monoclinic ScAl₄InN₆ in C2/m; r2SCAN (remark: doubtful); energy of mixing from Sc5InN6 and Al5InN6 in the C2/m structure: 36.49 meV/atom
Sc2Al3InN6 in Cm; PBEsol (remark: doubtful: it includes the strain energy of another functional's geometry); energy of mixing from Sc5InN6 and Al5InN6 in the C2/m structure: 82.67 meV/atom